compound, system, theory, remark, stable charge with the Fermi level at the VBM of Si0.75Ge0.25 [e], stable charge with the Fermi level at the CBM of Si0.75Ge0.25 [e]
an O vacancy with added F near the interface of SiO2 on Si0.75Ge0.25(110) strained to Si, 0.3 Å into the amorphous SiO2 from interface 1, HISS, one site in one model; shallow levels aren't counted, 1, -1